α-cristobalite SiO2(101) with 4.9 NH2 per nm², etch step (*O)3Si(NH2) + HCl(g) → (*O)3SiCl + NH3(g) (HCl replacing NH2), 1.63 nm² cell by HSE06-D3(BJ)//r²SCAN+rVV10 with a ωB97M-V cluster correction (remark: not checked against measurements; a proton is already shared or passed in the adsorbed state; the surface is metastable, as it has a lower form) → pre-reaction adsorption energy (negative = favorable) -0.63 eV